Computed values

Compound & Space group & Method & Result \\
\hline
orthorhombic Ba$_{2}$Cu$_{3}$LaO$_{7}$ & - & r2SCAN & modulus of elasticity in shear 62 GPa; Young's modulus of elasticity 160 GPa \\
rhombohedral I$_{6}$Li$_{2}$Mn & R-3, #148 & r2SCAN+rVV10 & D$_{calc}$ 4.85 g/cm3; signed distance to the hull of all other phases (positive above) 46 meV atom⁻¹; crystal binding energy relative to isolated atoms 2.55 eV atom⁻¹ \\